Calculations on Al₄In₂P₃Sb₃ (P3m1) ((0001) plane strained biaxially by -2%) with SCAN0 yield a theoretical minimum direct energy gap of 1.049 eV.